Simulation summary

Pd2PtSc (P4/mmm) (at a pressure of 10 GPa) was studied in HSE06, where its mean atomic volume equals 14.9 A^3/atom. Within PET-OMat-S (machine-learned potential), Al3InP3As (Pmm2) is found to have a mean atomic volume of 22.8 A^3/atom. AlGaSb2S6 (R3m) was studied in HSE06+D3(BJ), where its mean atomic volume equals 20.3 A^3/atom. GaIn2BSb4 (Pmm2) was studied in PBEsol, where its mean atomic volume equals 28.3 A^3/atom. Zr4B2TeSe (P-6m2) was studied in HSE06, where its mean atomic volume equals 18.2 A^3/atom. Within r2SCAN, Sn2Si (P3m1) is found to have a mean atomic volume of 29.8 A^3/atom. Cd3Ir2Fe (P4/mmm) was studied in MACE-MPA-0 (machine-learned potential) (remark: not the ground state), where its mean atomic volume equals 16.8 A^3/atom. Within r2SCAN, Ba2CN2Br2 (C2/m) is found to have a mean atomic volume of 26.8 A^3/atom.